Calculated properties

compound & symmetry & method & color coordinate L* & CIELAB a* & b* & chroma C* \\
\hline
Ca$_{4}$PtAu & C2/c, No. 15 & r2SCAN & 85 & -3 & 7 & 8 \\